{"formula": "LaRuC2", "sg": "Amm2", "xc": "PBEsol+DMFT", "maximum PM-phase persistent d-shell moment [Bohr magnetons]": 0.138, "maximum instantaneous local moment of a d shell [Bohr magnetons]": 1.541, "effective mass enhancement": 1.111}
{"formula": "NiAgCu6", "sg": "Pmm2", "case": "+2% biaxial strain in the (010) plane, other dimensions held", "xc": "PBEsol+DMFT", "maximum PM-phase persistent d-shell moment [Bohr magnetons]": 0.214, "maximum instantaneous local moment of a d shell [Bohr magnetons]": 0.988, "effective mass enhancement": 1.361}